spinel magnesium indium oxide
functional: r²SCAN
highest zone-centre vibration of the computed cell: 596.3 cm⁻¹

orthorhombic ordered BaTe₀.₅S₂.₅ [Cmm2]
functional: PBE
highest zone-centre vibration of the computed cell: 411.3 cm⁻¹

rhombohedral MgGeTi₂O₆ [R3]
functional: PBE
highest zone-centre vibration of the computed cell: 675.7 cm⁻¹
hole mass (harmonic mean over directions): 5.708 m_e

cubic ordered HgTe₀.₇₅Se₀.₂₅ [P4̄3m]
functional: SevenNet-l3i5 (machine-learned potential)
highest zone-centre vibration of the computed cell: 138.3 cm⁻¹
energy of mixing from HgTe and HgSe in the F-43m structure: 11.76 meV/atom

orthorhombic PbGe₃SSeTe₂ [Pmm2]
functional: SevenNet-l3i5 (machine-learned potential)
highest zone-centre vibration of the computed cell: 214.8 cm⁻¹

orthorhombic Ba₄BiP [Cmcm]
functional: MACE-MPA-0 (machine-learned potential)
highest zone-centre vibration of the computed cell: 137.8 cm⁻¹

triclinic HfZrTi₆O₁₆ [P1]
functional: GFN1-xTB (tight binding)
highest zone-centre vibration of the computed cell: 733.0 cm⁻¹
energy of mixing from HfTi3O8 and ZrTi3O8 in the Cm structure: -4.079 meV/atom

monoclinic ordered Ge₀.₅Sn₀.₅O₂ [C2]
functional: SevenNet-0 (machine-learned potential)
highest zone-centre vibration of the computed cell: 883.6 cm⁻¹

monoclinic In₂Al₃GaAs₆ [C2]
functional: PBEsol
highest zone-centre vibration of the computed cell: 359.7 cm⁻¹
energy of mixing from InGa2As3 and InAl2As3 in the I-4m2 structure: 1.442 meV/atom

half-Heusler ScPtBi
functional: PW91
highest zone-centre vibration of the computed cell: 219.4 cm⁻¹

tetragonal SnO₂ (tin dioxide) [P4₂/nmc]
functional: PBEsol
highest zone-centre vibration of the computed cell: 683.1 cm⁻¹

rock-salt indium nitride
functional: PET-OMat-S (machine-learned potential)
highest zone-centre vibration of the computed cell: 453.8 cm⁻¹

tetragonal In₂AlP₂As [I4̄m2]
functional: GFN1-xTB (tight binding)
highest zone-centre vibration of the computed cell: 366.1 cm⁻¹

cubic ordered BeSe₀.₂₅S₀.₇₅ [P4̄3m]
functional: BLYP
highest zone-centre vibration of the computed cell: 631.7 cm⁻¹
energy of mixing from BeSe and BeS in the F-43m structure: 13.78 meV/atom

beta-quartz germania
functional: PBEsol
highest zone-centre vibration of the computed cell: 1005 cm⁻¹

tetragonal MoNiAl₄ [I4/mmm]
functional: SevenNet-l3i5 (machine-learned potential)
highest zone-centre vibration of the computed cell: 411.1 cm⁻¹

monoclinic AlGa₃P₃As [Cm]
functional: PBEsol
highest zone-centre vibration of the computed cell: 424.6 cm⁻¹
energy of mixing from Ga4P3As and Al4P3As in the Cm structure: 1.976 meV/atom

ScAlGa2O6 [Cm]
functional: PBEsol
highest zone-centre vibration of the computed cell: 751.5 cm⁻¹
energy of mixing from ScGa3O6 and ScAl3O6 in the Cm structure: -6.261 meV/atom

monoclinic InAl₂GaPAs₃ [Pm]
functional: PBEsol
highest zone-centre vibration of the computed cell: 401.6 cm⁻¹
energy of mixing from InGa3PAs3 and InAl3PAs3 in the Pm structure: 0.456 meV/atom

orthorhombic Pb₄S₂TeSe [Fmm2]
functional: MACE-MPA-0 (machine-learned potential)
highest zone-centre vibration of the computed cell: 174.7 cm⁻¹
energy of mixing from Pb2STe and Pb2SSe in the Pmm2 structure: 8.305 meV/atom

monoclinic VNbO₅ [C2/m]
functional: MACE-MPA-0+D3(BJ) (machine-learned potential)
highest zone-centre vibration of the computed cell: 956.3 cm⁻¹

germanium-I
functional: PBE
remark: doubtful
highest zone-centre vibration of the computed cell: 252.8 cm⁻¹

Ca3AsSb [Pm-3m]
functional: PBEsol
highest zone-centre vibration of the computed cell: 328.3 cm⁻¹

3C-silicon carbide [F4̄3m]
functional: PBEsol
highest zone-centre vibration of the computed cell: 813.9 cm⁻¹

orthorhombic Al₂In₂PAs₂Sb [Pmm2]
functional: PBE+D3(BJ)
highest zone-centre vibration of the computed cell: 377.5 cm⁻¹

cubic ordered Na₀.₂₅Li₀.₇₅H [Pm3̄m]
functional: PBE
highest zone-centre vibration of the computed cell: 1132 cm⁻¹
energy of mixing from NaH and LiH in the Fm-3m structure: 59.41 meV/atom

B20 cobalt monogermanide [P2₁3]
functional: PBE
highest zone-centre vibration of the computed cell: 283.7 cm⁻¹

cubic LaBi₃ [Pm3̄m]
functional: MACE-MPA-0 (machine-learned potential)
highest zone-centre vibration of the computed cell: 85.98 cm⁻¹

cubic Ba₃NP [Pm3̄m]
functional: PET-OMAD-S+D3(BJ) (machine-learned potential)
highest zone-centre vibration of the computed cell: 429.2 cm⁻¹

cubic ordered Na₀.₂₅Li₀.₇₅F [Pm3̄m]
functional: PBE
highest zone-centre vibration of the computed cell: 456.4 cm⁻¹
energy of mixing from LiF and NaF in the Fm-3m structure: 70.93 meV/atom

M'-type lutetium tantalate
functional: SevenNet-0 (machine-learned potential)
remark: doubtful: it relaxed to a cell whose proportions differ from the given one's by over 8%
highest zone-centre vibration of the computed cell: 783.8 cm⁻¹

Ti2GeO6 [C222]
functional: SevenNet-l3i5+D3(BJ) (machine-learned potential)
highest zone-centre vibration of the computed cell: 982.8 cm⁻¹